{"compound": "Fe3W(PO4)6", "space_group": "R3, no. 146", "method": "r²SCAN+U", "electrons per atom (filled shells, O 2p)": 5.0, "band centre from the Fermi level (filled shells, O 2p) [eV]": -3.03}
{"compound": "Y6WBi2", "space_group": "P-62m", "method": "r²SCAN+rVV10", "states at the Fermi level [per eV per atom]": 0.49}